First-principles data

We ran r²SCAN+rVV10 shifted to the HSE06 gap on C16H14BrNO2S2 (space group P-1) and found that its direct absorption edge (α = 1 μm⁻¹) is 2.95 eV, its calculated offset of the absorption onset above the band gap is 0.08 eV, its direct absorption edge (α = 10 μm⁻¹) is 3.07 eV, its optical absorption coefficient for vertical transitions at a wavelength of 589 nm is 0.00 per μm and its photovoltaic efficiency limit of a 0.5 μm film from direct optical transitions is 4.2 %.

We ran r²SCAN on Ca$_2$AgZn$_4$Ge$_3$ (space group P-4m2, No. 115) and found that its Zn–Ge nearest-neighbor distance is 2.43 Å, its Ag–Zn nearest-neighbor distance is 2.58 Å and its Ca–Ge nearest-neighbor distance is 3.18 Å.